TlCaAsI6 (space group P312) by r²SCAN+rVV10 → average Bader charge of Tl 0.62 e, average Bader charge of Ca 1.51 e, average Bader charge of As 0.68 e, average Bader charge of I -0.47 e
Sr₂CrSnO₆ (strontium chromium tin oxide) (space group C2/m, monoclinic) by r²SCAN+U → average Bader charge of Sr 1.63 e, average Bader charge of Cr 2.12 e, average Bader charge of Sn 2.58 e, average Bader charge of O -1.32 e
NaNpP2O7 (space group C2) by r²SCAN+U → average Bader charge of Na 0.91 e, average Bader charge of Np 2.31 e, average Bader charge of P 3.88 e, average Bader charge of O -1.57 e
Hf₃ZrAs₂P₂ (space group P3m1, trigonal) by r2SCAN → average Bader charge of Hf 1.73 e, average Bader charge of Zr 1.67 e, average Bader charge of As -1.51 e, average Bader charge of P -1.92 e
W2RhPt (space group Pmm2) by r2SCAN → average Bader charge of W 0.79 e, average Bader charge of Rh -0.60 e, average Bader charge of Pt -0.97 e
CsScH₂As₂O₈ (space group P2₁/c, monoclinic) by r2SCAN → average Bader charge of Cs 0.91 e, average Bader charge of Sc 2.20 e, average Bader charge of H 0.64 e, average Bader charge of As 2.85 e, average Bader charge of O -1.26 e
SrCaAgSi₃ (strontium calcium silver silicide) (space group Fmmm, orthorhombic) by r2SCAN → average Bader charge of Sr 1.37 e, average Bader charge of Ca 1.44 e, average Bader charge of Ag -0.77 e, average Bader charge of Si -0.68 e
Zr₂PtCu intermetallic (space group Amm2, orthorhombic) by r2SCAN → average Bader charge of Zr 1.60 e, average Bader charge of Pt -2.03 e, average Bader charge of Cu -1.16 e
La₃Au₂As₄ (lanthanum gold arsenide) (space group C2/m, monoclinic) by r²SCAN+rVV10 → average Bader charge of La 1.65 e, average Bader charge of Au -0.43 e, average Bader charge of As -1.02 e
N (space group R3̄c, rhombohedral) by r²SCAN+rVV10 → average Bader charge of N 0.00 e
NbMoS₄ (niobium molybdenum sulfide) (space group Pm, monoclinic) by r²SCAN+rVV10 → average Bader charge of Nb 1.74 e, average Bader charge of Mo 1.31 e, average Bader charge of S -0.76 e
Ni₂BiTe (nickel bismuth telluride) (space group P6̄m2, hexagonal) by r2SCAN → average Bader charge of Ni -0.05 e, average Bader charge of Bi 0.32 e, average Bader charge of Te -0.21 e